DFT results

## monoclinic O2Zr, C_O-Ge_Zr pair, charge +1, spin 1/2, on the O site with 4 Zr at a mean 2.21 Å, about C1 symmetry, nucleus: Zr with 7 O at 2.02 to 2.33 Å, 3.24 Å from the atom with the most spin
HSE06 hybrid DFT results
remark: this charge is never the stable one; the isotropic part is numerically unsure by about 3 MHz; the isotropic part lacks core polarization
principal ⁹¹Zr hyperfine value (smallest in size): -6.30 MHz
principal ⁹¹Zr hyperfine value (middle in size): -6.78 MHz
principal ⁹¹Zr hyperfine value (largest in size): -10.8 MHz

## HfO4Zr (space group Pc, no. 7), Sc_Hf, polar orthorhombic phase, Hf and Zr in alternate (001) planes, charge +1, spin 1, about C1 symmetry, nucleus: Zr with 7 O at 2.10 to 2.24 Å, 2.16 Å from the atom with the most spin
HSE06 hybrid DFT results
remark: a lower, rearranged state exists; the isotropic part is numerically unsure by about 3 MHz; the isotropic part lacks core polarization
principal ⁹¹Zr hyperfine value (smallest in size): 5.90 MHz
principal ⁹¹Zr hyperfine value (middle in size): 6.30 MHz
principal ⁹¹Zr hyperfine value (largest in size): 6.97 MHz